We ran r2SCAN+U+rVV10 on perovskite TlCrO3 and found that its electrons' least distance to the next band, among the states near their edge is 1.80 eV, its electron mass in the lightest direction is 0.35 mₑ, its electron mass in the heaviest direction is 0.39 mₑ, its distance from the electrons' edge to the other spin's is 0.00 eV, its electrons' distance to the next band at their edge is 1.91 eV and its holes' least distance to the next band, among the states near their edge is 0.04 eV.